optB88-vdW//rev-vdW-DF2 run on reaction Al(C2H5)(EtCp)* → Al(C2H5)* + (EtCp)* on Al-terminated NiAl(100) (remark: the same calculation in rev-vdW-DF2 missed its lab check; an adsorbate's ring lies on the surface, and has nearly left its metal; no saddle, as the path falls straight to the products) finished: barrier along the proposed path, relative to the adsorbed reactant = 0.16 eV
rev-vdW-DF2 run on the reaction MoO2I2* → MoO2I* + I* on Mo(321) precovered with 7.2 CH3 per nm², 1.11 nm² cell (remark: this method missed its lab check on clean surfaces' barriers; the layer rearranges into a higher form than its reference, and a lower one may exist; the search may have missed a lower arrangement of the layer; no saddle, and the path may rise further) finished: barrier along the proposed path, relative to the adsorbed reactant = 0.68 eV, barrier along the proposed path, relative to the gas-phase reactant = -3.11 eV
r²SCAN+rVV10//rev-vdW-DF2 run on the reaction Ir(CH2CHCH2)3* → Ir(CH2CHCH2)2(CH2CHCH)* + H* on Ir(111) precovered with 5.0 O per nm², 1.61 nm² cell (remark: the same calculation in rev-vdW-DF2 missed its lab check on clean surfaces' barriers; the barrier may be far too high, as the top wasn't joined to the reactant; the barrier may be too low, as DFT didn't follow the whole path; no saddle, as the path falls straight to the products) finished: barrier along the proposed path, relative to the adsorbed reactant = 0.17 eV
rev-vdW-DF2 run on the reaction IrH(PF3)4* → Ir(PF3)4* + H* on Al/Ir-terminated IrAl(110) (remark: this method missed its lab check; the barrier may be far too high, as the top wasn't joined to the reactant; no saddle, as the path falls straight to the products; further bonds break past the saddle) finished: barrier along the proposed path, relative to the adsorbed reactant = 0.70 eV, barrier along the proposed path, relative to the gas-phase reactant = 0.12 eV
RPBE//rev-vdW-DF2 run on dissociation of adsorbed SiH3OCH(CH3)2 into adsorbed CH3CH(CH3)O and SiH3 on Si/Ti-terminated C54-TiSi2(131) (axis setting a < b < c) (remark: no saddle, as the path falls straight to the products; the top lies below the separated reactants or products) finished: barrier along the proposed path, relative to the adsorbed reactant = -0.02 eV, barrier along the proposed path, relative to the gas-phase reactant = -0.73 eV